Calculated properties

compound	space group	case	method	remark	result
a-SiO2 (4.1 OH/nm²)	-	reaction O-H* + SiH4 → O-SiH3* + H2, in-plane cell area 1.45 nm², pressure of the gas 10 Pa	transition-state theory on r2SCAN+rVV10	not checked against measurements; one patch of a glass that a learned potential made; the slab has a lower form	log10(A_des / s⁻¹) for the gaseous product at 250 °C 11.8; log10 of the desorption rate constant of the gaseous product in s⁻¹ at 250 °C 12.4
the reaction TiBr* → Ti* + Br* on Si-terminated TiSi(210) (axes b < c < a)	-	-	harmonic transition-state theory on rev-vdW-DF2	this method missed its lab check on barriers	log10 of the rate constant of the forward reaction in s⁻¹ at 200 °C 1.0; log10 of the rate constant of the forward reaction in s⁻¹ at 300 °C 3.0; log10 of the rate constant of the forward reaction in s⁻¹ at 400 °C 4.4; log10 k_b (s⁻¹ per site, unit coverages) at 300 °C 11.9
protonolysis reaction MoO2Br2(g) + H2O2(g) → MoO2(OOH)Br(g) + HBr(g)	-	-	transition-state theory with Eckart tunneling on ωB97M-V//ωB97X-D3(BJ)	this method missed its lab check on rates	log10 of the high-pressure-limit rate constant (cm³ molecule⁻¹ s⁻¹) at 100 °C -21.0; log10 of the high-pressure-limit rate constant (cm³ molecule⁻¹ s⁻¹) at 200 °C -19.7; log10 of the high-pressure-limit rate constant (cm³ molecule⁻¹ s⁻¹) at 300 °C -18.8; log10 of the high-pressure-limit rate constant (cm³ molecule⁻¹ s⁻¹) at 400 °C -18.2
the gas-phase reaction SnMe3(SiH3) → SnMe3 + SiH3	-	-	ωB97M(2)//PBE0-D3(BJ)	-	bond dissociation enthalpy at 298 K 283.6 kJ mol⁻¹
TiAl	P4/mmm	free-standing 0.45 nm diameter [001] nanowire, indices of the four-atom cell, 4 atoms per repeat, as Al2Ti2	PBEsol on rescaled r2SCAN geometries	-	DOS at E_F 0.602 states/(eV atom)
polar orthorhombic (space group No. 29) ZrO2 co-substituted with Al (6.25% of cation sites) and Ge (3.12% of cation sites) plus compensating O-site vacancies (1.56% of O sites)	-	fully relaxed, one Zr29Al2GeO63 special quasirandom structure (SQS), single-domain, x_1 along the long axis and x_3 along P, with P referenced to fluorite	r2SCAN	not checked against measurements; the polar phase is strongly distorted	elastic stiffness coefficient c11 (Voigt notation) 277 GPa; elastic stiffness coefficient c22 (Voigt notation) 382 GPa; elastic stiffness coefficient c33 (Voigt notation) 391 GPa; elastic stiffness coefficient c23 (Voigt notation) 136 GPa; elastic stiffness coefficient c13 (Voigt notation) 88 GPa; elastic stiffness coefficient c12 (Voigt notation) 116 GPa
free-standing HfO2 slab (parent phase: monoclinic P21/c, orientation: (110), cation layers: 8)	-	with 1 adsorbed H2O per face in a 38 Å² surface unit cell	PBEsol on r2SCAN+rVV10 geometries	the same calculation in r2SCAN+rVV10 missed its lab check	surface energy σ (mean of both faces, relative to the crystal and free H2O at 0 K) 0.7 J/m^2; E_ads per H2O on the clean slab (negative if exothermic) -1.904 eV
neutral Ne atom interacting with a neutral Cu atom in vacuum	-	for the lowest state found, signed by the polarity of the copper end	scalar-relativistic r2SCAN	-	dipole moment μ at an interatomic distance of 0.45 Å 1.47 D; dipole moment μ at an interatomic distance of 0.5 Å 1.70 D; dipole moment μ at an interatomic distance of 0.6 Å 2.25 D; dipole moment μ at an interatomic distance of 0.7 Å 3.18 D; dipole moment μ at an interatomic distance of 0.8 Å -1.73 D; dipole moment μ at an interatomic distance of 0.9 Å -3.77 D
the reaction CHCHCHC* → CCHCHC* + H* on Ru(10-11)	-	-	optB88-vdW//rev-vdW-DF2	the same calculation in rev-vdW-DF2 missed its lab check	forward barrier E_a,fwd, referenced to the adsorbed reactant 0.47 eV
dissociation of H2S into H⁺ and HS⁻ in aqueous solution	-	ligand, in any protonation state: sulfide	r2SCAN-D4/SMD//B3LYP-D4 with 12 explicit outer waters	the method's mean absolute error on like measurements is 2.0 log units	acid dissociation constant (pKa) at 25 °C 3.6
gas-phase reaction e + SiH3O → SiH3 + O⁺ + 2e	-	parent molecule: siloxy radical	ωB97M-V//ωB97X-D3(BJ)	not checked against measurements; unsure, as CCSD(T) disagrees	0 K thermochemical threshold energy 18.44 eV
β-phase Si3N4(0001) with 6.0 OH and 6.0 NH per square nanometre and HCl adsorbed on it	-	molecularly adsorbed at 0.67 per nm²	rev-vdW-DF2//r2SCAN+rVV10	not checked against measurements; the surface is metastable, as it has a lower form	binding energy to the surface (negative if bound) -0.33 eV
the reaction CpH* → (Cp)* + H* on Si-terminated Mo3Si(110)	-	-	r2SCAN+rVV10//rev-vdW-DF2	the same calculation in rev-vdW-DF2 missed its lab check	forward barrier E_a,fwd, referenced to the adsorbed reactant 0.89 eV; transition-state energy referenced to the vapor-phase reactant -0.52 eV
alpha-Ti	P63/mmc	Zn on Ti's site	r2SCAN	the same calculation in PBEsol missed its lab check	lowest principal value of the force dipole tensor (positive when it dilates the crystal) -3.4 eV; second-largest principal component of the elastic dipole tensor (positive if the defect expands the lattice) -3.4 eV; largest eigenvalue of the defect force-dipole tensor (positive when the defect expands the lattice) -2.0 eV
bare (100) face of TiN	-	MoF6 adsorbed on a full inhibitor layer of ethanol (bound by EtOH → C2H5O* + ½ H2; 6.7 per nm²), 1.78 nm² supercell	transition-state theory on optB88-vdW//r2SCAN+rVV10	not checked against measurements; each molecule is taken to wait as the bound ion; it binds more strongly between the inhibitors; its electronic state is in doubt; the adsorbed precursor is ionized, so this holds only at about one per cell; with estimated vibrations	Arrhenius E_des for intact molecular desorption at 400 °C 1.37 eV; log10(k_des/s⁻¹) for molecular desorption at 250 °C 2.1; log10(k_des/s⁻¹) for molecular desorption at 400 °C 5.1; log10(k_des/s⁻¹) for molecular desorption at 550 °C 6.9
low-density non-crystalline InGaZnO4 (mass density 4.75 g/cm³)	-	In atom (neighbours O at 2.07, 2.13, 2.13, 2.17 and 2.17 Å; nearest metal Ga at 2.98 Å; 4.66 Å from the defect) at an O vacancy holding one H (charge 0; as H on metal; the missing O was bonded to 2 Ga and 1 Zn; nearest metals Zn at 1.7 Å, Ga at 1.7 Å, Ga at 2.7 Å, Ga at 3.6 Å and In at 3.8 Å)	LAK on r2SCAN geometries	not checked against measurements; a learned potential made the glass; it may ionize in a larger cell; the isotropic part lacks core polarization; this form is never the stable one in HSE06	¹¹⁵In isotropic hyperfine coupling constant 100 MHz; ¹¹⁵In hyperfine coupling tensor principal component (smallest in magnitude) 98.0 MHz; principal value of A(¹¹⁵In) with the second-largest magnitude 101 MHz; largest-magnitude eigenvalue of the In-115 hyperfine matrix 102 MHz
WCl6 adsorbed on bare cubic TaN(100), distorted	-	coverage 0.65 per nm², intact	r2SCAN+rVV10	this method missed its lab check; the thin slab distorts; the surface is metastable, as it has a lower form; at best metastable, as a reacted form is lower in r2SCAN+rVV10	binding energy to the surface (negative if bound) -6.14 eV
CH3C adsorbed on Ni-terminated δ-Ni2Si(100) (axes b < a < c)	-	surface cell area 1.05 nm²	rev-vdW-DF2	the surface itself rearranges	work function for an areal density of 7.6 adsorbates per nm² 3.85 eV; q_Bader per adsorbate (average, 7.6 nm⁻²) -0.89 e; work function for an areal density of 10.5 adsorbates per nm² 3.39 eV; q_Bader per adsorbate (average, 10.5 nm⁻²) -0.89 e
gaseous SiH(OEt)3	-	name: triethoxysilane	ωB97M-V without VV10//ωB97X-D3(BJ)	-	molecular dipole moment 1.56 D
Lu-doped wurtzite AlN with Lu on 4.17% of cation sites	-	unstressed, disorder represented by a single Al46Lu2N48 quasirandom cell	LDA	-	κ_⊥ (static, perpendicular to c, fixed strain) 8.29; clamped static relative permittivity along the c axis 9.87
4H-SiC(0001), with one OH on each top Si atom	-	Zr atom (in C8H26N4Zr; bonded to 4 N, and to 3 O of the surface) of reacted Zr(NMe2)4 (turned into C8H26N4Zr (with H2 from the slab, on O)), coverage 1.02 per nm²	PBEsol ΔSCF on r2SCAN+rVV10 geometries	its lab check passed, but had no case like this; an idealized termination; its calibration, in a metal, may not carry over; other products may be lower; less sure for a transition metal in a compound	Zr 3d5/2 core ionization energy (relative to the vacuum level of the surface with no adsorbate, calibrated using one experimental peak) 185.74 eV
one W atom on free-standing monolayer h-BN with a Stone-Wales defect	-	where it lands from above	r2SCAN+rVV10	the atom heals the defect	Bader partial charge of tungsten 0.85 e; Hirshfeld moment on W 1.66 Bohr magnetons; total spin magnetic moment 2 Bohr magnetons; shortest W–N distance d_min 2.00 Å; shortest W–B distance d_min 2.06 Å
the asymmetric 64° grain boundary (7 -5 10)/(3 -1 22) in C11b MoSi2	-	-	LAK + Landauer transport	the same calculation in r2SCAN missed its lab check on pure metals' clean boundaries; sensitive to the cell, as the crystal has few channels	RA product 21.1 fΩ m²; electron reflection coefficient R (mean), (7 -5 10) side incidence 70.8 %; electron reflection coefficient R (mean), (3 -1 22) side incidence 70.5 %; G/A (Landauer) 0.03346 ×10¹⁵ S/m²
gas-phase dissociation GaMe2Et → GaMeEt + CH3	-	-	ωB97M-V//ωB97X-D3(BJ)	not checked against measurements	bond dissociation energy (BDE) at 0 K 3.22 eV
Cu2O(100) with 5.6 bridging OH/nm² (model of native copper oxide)	-	reaction O-H* + TiCl4 → O-TiCl3* + HCl, in-plane cell area 1.43 nm², pressure of the gas 10 Pa	transition-state theory on HSE06-D3(BJ)//r2SCAN+rVV10	r2SCAN+rVV10 missed its lab check on sticking probabilities; with estimated vibrations	log10 of the reaction probability at 250 °C 0.0
hexagonal HfB2	P6/mmm, No. 191	Ru hopping between interstitial positions	r2SCAN	-	magnetic moment of the ruthenium atom in the minimum-energy configuration 0.0 Bohr magnetons; ground-state relaxation volume 29.4 Å3; minimum Ru-B distance in the ground state 2.01 Å; minimum Ru-Hf distance in the ground state 2.60 Å
monoclinic Ga2O3	-	Ni_Ga, 6-fold O-coordinated Ga site, mean distance 2.00 Å, total magnetic moment 0 μB for q = +1 and 1 μB for q = 0	HISS	the host also self-traps holes; such barriers missed their lab check, and real ones can be far lower	E_b,p (classical, CC diagram, q = 0 before capture) 0.00 eV; Marcus activation energy for hole capture by the defect in charge state 0 0.00 eV
Al(CH3)3F(a) → Al(CH3)3(a) + F(a) on the Mo(321) facet	-	-	harmonic transition-state theory on r2SCAN+rVV10//rev-vdW-DF2	the same calculation in rev-vdW-DF2 missed its lab check on barriers; a bond is so stretched that an adsorbate may be little more than its pieces; only an estimate, as no saddle converged	log10 of the rate constant of the forward reaction in s⁻¹ at 200 °C 9.5; log10 of the rate constant of the forward reaction in s⁻¹ at 300 °C 10.2; log10 of the rate constant of the forward reaction in s⁻¹ at 400 °C 10.7
gas-phase negative ion formation via e⁻ + NbBr4 → NbBr3 + Br⁻	-	-	ωB97M-V//ωB97X-D3(BJ)	not checked against measurements	0 K thermochemical threshold energy 0.09 eV
isolated slab with 8 metal-atom layers built from bulk antipolar Pbca Hf0.5Zr0.5O2 in the (001) orientation	-	hkl relative to a 10.0 Å × 5.2 Å × 5.1 Å cell, alternating Hf and Zr cation planes, unpassivated	r2SCAN+rVV10	not checked against measurements	surface energy σ (mean of both faces) 2.1 J/m^2; ΔE_tot w.r.t. the bulk P21/c phase 458.8 meV per cation; parent-crystal ΔE vs. bulk monoclinic (P21/c) 22.0 meV per cation; abs(E_vac(top face) − E_vac(bottom face)) 0.00 eV
bare rutile SnO2(110)	-	reaction SiMe3(NMe2) → SiMe3* + NMe2* (dissociative adsorption), 1.29 nm² surface cell	rev-vdW-DF2//r2SCAN+rVV10	not checked against measurements; charge probably enters the slab's conduction band, so it's sensitive to the k-mesh and method; sensitive to the slab's thickness; the path was followed in a higher electronic state	reaction energy with the separated reactants as the zero of energy, to the product -2.49 eV
wz-AlN:B,Lu with 8.33% B and 8.33% Lu as percentages of all cation sites	-	zero stress, single Al40B4Lu4N48 SQS, monodomain state	PBEsol	not checked against measurements	elastic stiffness coefficient c11 (Voigt notation) 337 GPa; elastic stiffness coefficient c12 (Voigt notation) 133 GPa; elastic stiffness coefficient c13 (Voigt notation) 121 GPa; elastic stiffness coefficient c33 (Voigt notation) 317 GPa; elastic stiffness coefficient c44 (Voigt notation) 100 GPa